Calculated properties

ωB97M-V/C-PCM//B3LYP-D4 run on silicon nitride wet-etch step in which aqueous HF with HCl breaks the Si-N bond of the model cluster Si(NHSiH3)2(OH)-NHSiH3, 1 M pre-complexed etchant, +3 explicit H2O, associative route (remark: this method missed its lab check; in ωB97M-V/SMD it lies below a neighboring minimum, so is no barrier from that side) finished: ΔG‡(TS2, H transfer) measured from the separated reactants at 25 °C = -14.0 kJ/mol
DLPNO-CCSD(T)/CBS//B3LYP-D4 plus ωB97M-V/SMD solvation run on aqueous cleavage of the Si-O bond of Si(OH)2F-OH by HF2⁻ with NH4⁺, 1 M pre-complexed etchant, +3 explicit H2O, associative route (remark: this method missed its lab check; in ωB97M-V/SMD it lies below a neighboring minimum, so is no barrier from that side) finished: ΔG‡(TS2, H transfer) measured from the separated reactants at 25 °C = 22.8 kJ/mol
PBE0-D3(BJ)/SMD//B3LYP-D4 run on H3PO4-assisted Si(NH2)3-NH2 + H2O reaction (aqueous Si–N cleavage, silicon nitride cluster model), with 3 extra explicit water molecules and 1 M etchant, via an associative route (remark: this method missed its lab check; in ωB97M-V/SMD it lies below a neighboring minimum, so is no barrier from that side) finished: free energy of the second transition state (2 hydrogen transfers) with respect to the isolated reactants at 25 °C = -29.1 kJ/mol
ωB97M-V/SMD//B3LYP-D4 run on the aqueous cleavage of the Si-N bond of Si(CH2SiH3)(OH)2-NHSiH3 (a cluster model of SiCN) by H2F3⁻, 3 further explicit waters, etchant at 1 mol/L, associative path (remark: this method missed its lab check; in ωB97M-V/SMD it lies below a neighboring minimum, so is no barrier from that side) finished: Gibbs free energy of TS2 (Si–N bond cleavage) relative to the separated reactants at 25 °C = -5.3 kJ/mol
r2SCAN-D4/SMD//B3LYP-D4 run on HCl-mediated Ga–P bond scission in the GaP model cluster GaCl2(H2O)-PH2 in water, microsolvated by 3 additional H2O, c(preassociated etchant) = 1 mol/L, entering ligand first adds to the metal center (remark: this method missed its lab check; the vibrations don't confirm a saddle; includes the metal's uptake of water; the metal may hold too few waters) finished: ΔG_TS2 relative to the free reactants (Ga-Cl bond forming, T = 25 °C) = 13.9 kJ/mol
ωB97M-V/C-PCM//B3LYP-D4 run on the aqueous oxidation of the Ge-Ge bond of Ge(OH)3-GeH3 (a cluster model of germanium) by H2O2 with F⁻, 3 further explicit waters, etchant at 1 mol/L, its parts already together, multistep oxidation (remark: this method missed its lab check; probably too high, as this functional overestimates saddles with a long O-O bond) finished: Gibbs free energy change from the free reactants to the second transition state (Ge–O bond forms as the Ge–Ge and O–O bonds break, with 2 hydrogen transfers) at 25 °C = 105.2 kJ/mol
PBE0-D3(BJ)/SMD//B3LYP-D4 run on Si–O bond scission by H3PO4(aq) at Si(OH)2-O in the Si(OH)2O(SiH2O) ring model of strained SiO2, with 3 extra explicit water molecules and 1 M etchant, via an associative route (remark: this method missed its lab check; no saddle was found, so a constrained structure stands in for it) finished: ΔG_TS2 (Si-O breaking + 3 H transfers, T = 25 °C, relative to the free reactants) = 5.2 kJ/mol
LC-ωPBE-D3(BJ)/SMD//B3LYP-D4 run on aqueous cleavage of the Si-Ge bond of Si(OH)2-Ge on an edge of a ten-atom cage cut from silicon and capped with H, as on a (100) face, with Si elsewhere (a cluster model of SiGe) by OH⁻, with 3 extra explicit water molecules and 1 M etchant, via an associative route (remark: this method missed its lab check; in ωB97M-V/SMD it lies below a neighboring minimum, so is no barrier from that side) finished: Gibbs free energy of TS2 (Si–Ge bond cleavage) relative to the separated reactants at 25 °C = 15.1 kJ/mol
PBE0-D3(BJ)/SMD//B3LYP-D4 run on aqueous-phase oxidation of GeH(GeH3)2-SiH3 (a cluster representing SiGe) at the Ge-Si bond by the HO2⁻ ion, extra explicit H2O: 3, etchant: 1 mol/L, reaction type: multistep oxidation (remark: this method missed its lab check) finished: Gibbs free energy of TS2 (Ge–Si bond cleavage) relative to the separated reactants at 25 °C = 38.3 kJ/mol
PBE0-D3(BJ)/SMD//B3LYP-D4 run on Si–Si bond cleavage in the silicon cluster model SiH3-SiH3 by OH⁻ in aqueous solution, no further explicit solvent waters, etchant at 1 M, associative pathway (remark: this method missed its lab check; no saddle was found, so a constrained structure stands in for it; in ωB97M-V/SMD it lies below a neighboring minimum, so is no barrier from that side; with so few waters the separated reactants lie too high, so the etchant seems too reactive) finished: ΔG(separated reactants → TS2) for Si–Si bond cleavage at 25 °C = -7.5 kJ/mol
r2SCAN-D4/SMD//B3LYP-D4 run on the aqueous cleavage of the Si-Si bond of SiH3-SiH3 (a cluster model of silicon) by NH3, 3 further explicit waters, etchant at 1 mol/L, direct path with no adduct (remark: this method missed its lab check; no saddle was found, so a constrained structure stands in for it) finished: ΔG_TS2 relative to the free reactants (Si-O bond forming, T = 25 °C) = 145.2 kJ/mol
PBE0-D3(BJ)/SMD//B3LYP-D4 run on aqueous cleavage of the Si-H bond of SiH(CH3)2-H (a cluster model of hydrogen-rich SiC or SiCO) by F⁻, with 3 extra explicit water molecules and 1 M etchant, via an associative route (remark: this method missed its lab check; in ωB97M-V/SMD it lies below a neighboring minimum, so is no barrier from that side) finished: Gibbs free energy of TS2 (Si–H bond cleavage) relative to the separated reactants at 25 °C = 90.4 kJ/mol
ωB97M-V/SMD//B3LYP-D4 run on H3PO4-promoted Si–O bond cleavage by water in the hafnium silicate cluster SiF3-OHf(OH)3 in aqueous solution, with 3 extra explicit water molecules and 1 M etchant, via an associative route (remark: this method missed its lab check; in ωB97M-V/SMD it lies below a neighboring minimum, so is no barrier from that side; includes the metal's uptake of water; the metal may hold too few waters; forms with a further bridge, which can be much lower, were left out) finished: ΔG‡(TS2, H transfer) measured from the separated reactants at 25 °C = -41.2 kJ/mol, relative Gibbs energy of TS4 (hydrogen transfer, 25 °C, separated reactants taken as zero) = -36.0 kJ/mol
ωB97M-V/SMD//B3LYP-D4 run on water-induced Si–Si bond scission in the SiH2(SiH3)-SiH3 cluster model of silicon in aqueous solution, in neat water with 6 additional explicit waters, direct route without adduct formation (remark: this method missed its lab check; in ωB97M-V/SMD it lies below a neighboring minimum, so is no barrier from that side) finished: ΔG‡(TS2, H transfer) measured from the separated reactants at 25 °C = 113.4 kJ/mol
ωB97M-V/C-PCM//B3LYP-D4 run on Si–O bond cleavage by aqueous HF2⁻ in the low-k organosilicate cluster model Si(CH3)2(OH)-OSi(OH)3, with 3 extra explicit water molecules and 1 M etchant, via an associative route (remark: this method missed its lab check; no saddle was found, so a constrained structure stands in for it) finished: ΔG(TS2, Si–O cleavage + H transfer) vs. separated reactants at 25 °C = 79.4 kJ/mol
r2SCAN-D4/SMD//B3LYP-D4 run on the aqueous cleavage of the Si-N bond of Si(SiH3)3-NHSiH3 (a cluster model of silicon-rich nitride) by acid hydrolysis with H3O⁺, 3 further explicit waters, etchant at 1 mol/L, associative path (remark: this method missed its lab check; in ωB97M-V/SMD it lies below a neighboring minimum, so is no barrier from that side) finished: ΔG(TS2, Si–N cleavage + H transfer) vs. separated reactants at 25 °C = 29.5 kJ/mol
PBE0-D3(BJ)/SMD//B3LYP-D4 run on F⁻-induced Si-N bond rupture with NH4⁺ present in the Si(CH3)2(NH2)-NHSiH3 cluster model of SiCN in aqueous media, 1 M pre-complexed etchant, +3 explicit H2O, associative route (remark: this method missed its lab check; in ωB97M-V/SMD it lies below a neighboring minimum, so is no barrier from that side) finished: Gibbs free energy of TS2 (Si–N bond cleavage) relative to the separated reactants at 25 °C = 39.4 kJ/mol
PBE0-D3(BJ)/SMD//B3LYP-D4 run on H3PO4-mediated Ge–O bond scission in the GeO2 model cluster Ge(OH)3-OGe(OH)3 in water, with 1 more explicit water and 1 M etchant, adduct-forming associative path (remark: this method missed its lab check; in ωB97M-V/SMD it lies below a neighboring minimum, so is no barrier from that side) finished: ΔG‡(TS2, H transfer) measured from the separated reactants at 25 °C = 9.0 kJ/mol, free energy of the Ge–O bond-breaking transition state TS4 relative to the isolated reactants at 25 °C = 21.1 kJ/mol
ωB97M-V/SMD//B3LYP-D4 run on splitting of the Zr–N bond of Zr(OH)3-NHZr(OH)3 (a molecular model of the oxidised surface of zirconium nitride) on reaction with H3PO4 in water, 1 M etchant, 3 more waters treated explicitly, bond from the metal to the incoming group forms first (remark: this method missed its lab check; includes the metal's uptake of water; the metal may hold too few waters; forms with a further bridge, which can be much lower, were left out) finished: Gibbs free energy of TS2 (Zr–N bond cleavage) relative to the separated reactants at 25 °C = -148.1 kJ/mol
ωB97M-V/C-PCM//B3LYP-D4 run on splitting of the Ti–N bond of Ti(OH)3-NHTi(OH)3 (a molecular model of the oxidised surface of titanium nitride) on reaction with NH3 in water, 1 M etchant, 3 more waters treated explicitly, bond from the metal to the incoming group forms first (remark: this method missed its lab check; no saddle was found, so a constrained structure stands in for it; includes the metal's uptake of water; the metal may hold too few waters; forms with a further bridge, which can be much lower, were left out) finished: Gibbs free energy of TS2 (Ti–N bond cleavage) relative to the separated reactants at 25 °C = -33.5 kJ/mol
ωB97M-V/SMD//B3LYP-D4 run on H3PO4-mediated Al–P bond scission in the AlP model cluster AlCl2(H2O)-PH2 in water, 1 M etchant, 3 more waters treated explicitly, bond from the metal to the incoming group forms first (remark: this method missed its lab check; the vibrations don't confirm a saddle; includes the metal's uptake of water; the metal may hold too few waters) finished: ΔG_TS2 relative to the free reactants (Al-O bond forming, T = 25 °C) = -33.0 kJ/mol
ωB97M-V/C-PCM//B3LYP-D4 run on aqueous cleavage of the Si-O bond of Si(OH)3-OC(O)CH3 (a cluster model of deposited SiO2) by water (helped by H3PO4), with 3 extra explicit water molecules and 1 M etchant, via an associative route (remark: this method missed its lab check; in ωB97M-V/SMD it lies below a neighboring minimum, so is no barrier from that side) finished: ΔG‡(TS2, H transfer) measured from the separated reactants at 25 °C = 40.3 kJ/mol
r2SCAN-D4/SMD//B3LYP-D4 run on aqueous-phase reaction of HF plus H3O⁺ with the zirconium silicate model cluster Zr(OH)3–OSi(OH)3 that breaks the Zr–O bond, microsolvated by 3 additional H2O, c(preassociated etchant) = 1 mol/L, entering ligand first adds to the metal center (remark: this method missed its lab check; includes the metal's uptake of water; the metal may hold too few waters; forms with a further bridge, which can be much lower, were left out) finished: free energy of the second transition state (3 hydrogen transfers) with respect to the isolated reactants at 25 °C = -83.0 kJ/mol, Gibbs energy ΔG of the Zr–O bond-breaking transition state TS3 at 25 °C referenced to infinitely separated reactants = -59.2 kJ/mol
LC-ωPBE-D3(BJ)/SMD//B3LYP-D4 run on the aqueous cleavage of the Si-O bond of Si(OSiH3)(OH)F-OSiH3 (a cluster model of SiO2) by HF2⁻ with NH4⁺, 3 further explicit waters, etchant at 1 mol/L, its parts already together, associative path (remark: this method missed its lab check; in ωB97M-V/SMD it lies below a neighboring minimum, so is no barrier from that side; the vibrations don't confirm a saddle) finished: ΔG‡(TS2, H transfer) measured from the separated reactants at 25 °C = 33.2 kJ/mol